First-principles data

We ran MACE-MPA-0 (machine-learned potential) on GaNbC₂ in No. 186 (biaxial ε_∥ = +1.5%, (112̄0) plane) (remark: doubtful: it relaxed to a cell whose proportions differ from the given one's by over 8%) and found that its energy relative to the unstrained cell is 3.714 meV/atom and its mean in-plane stress, positive in tension is 3.114 GPa.

When YGe2SbTe5 in P3m1 (on the lattice of ScGe2SbTe5) is calculated with HSE06 hybrid DFT, the calculated smallest direct gap is 0.682 eV.